Computed values

According to r2SCAN ΔSCF on r2SCAN+rVV10 geometries, a C atom (in C13H17O4Zr; bonded to 3 H and O) of the adsorbed product of the step O-Zr(MeCp)2(OMe)* + O3 → O-Zr(MeCp)(OMe)(MeCpO3)* (earlier: Zr(MeCp)2Me(OMe) binds at O-H and loses Me as CH4) on α-cristobalite SiO2(101) surface with 4.9 single silanol groups per nm² (areal coverage of 0.61 per square nanometer) (remark: its lab check passed, but had no case like this; the product may have lower forms) has a C 1s BE (vs. E_vac of the adsorbate-free surface, one-point calibration to experiment) of 292.37 eV.
According to HSE06, a vacancy of O next to a vacancy of O in ZrSiO4 (I41/amd) (charge -1, spin 1/2, about C2 symmetry, nucleus: Si with 3 O at 1.68 to 1.69 Å, 3.32 Å from the atom with the most spin, mean of 2 alike) (remark: this charge is never the stable one; the isotropic part lacks core polarization) has a ²⁹Si principal hyperfine coupling constant (smallest in magnitude) of 41.9 MHz, a ²⁹Si A-tensor principal component of second-largest magnitude of 43.9 MHz and a ²⁹Si A-tensor eigenvalue of greatest magnitude of 47.5 MHz.
According to HSE06, a titanium atom occupying a gallium lattice site (Ti(Ga)) in luzonite AlGa3As4 (No. 215) (atomically ordered alloy) has a shortest Ti–As bond length, q = +1 of 2.47 Å, a Ti dopant offset from the lattice site at q = +1 of 0.02 Å, a shortest Ti–As bond length, q = -1 of 2.55 Å and a Ti dopant offset from the lattice site at q = -1 of 0.01 Å.
At the HSE06 level, the sulfur–vacancy complex (S(As)–V(In)) in CuAu-I ordered GaInAs2 (ordered alloy, lowest-energy configuration for each charge state) (remark: not checked against measurements) shows a variation in defect formation energy with Fermi level at the top of the valence band, charge state -2, isotropic volume change of -1.5% of -174 meV, a variation in defect formation energy with Fermi level at the top of the valence band, charge state -2, isotropic volume change of +1.5% of 153 meV, a change in defect formation energy at -2% biaxial strain in the (001) plane for charge state -2, with the Fermi level at the VBM of -482 meV, a change in defect formation energy at +2% biaxial strain in the (001) plane for charge state -2, with the Fermi level at the VBM of 308 meV, an E_form(ε = -1%) − E_form(ε = 0), uniaxial σ ∥ [100] in tetragonal indexing, q = -2, EF = EV, lowest-energy orientation of -191 meV and an E_form(ε = +1%) − E_form(ε = 0), uniaxial σ ∥ [100] in tetragonal indexing, q = -2, EF = EV, lowest-energy orientation of 25 meV.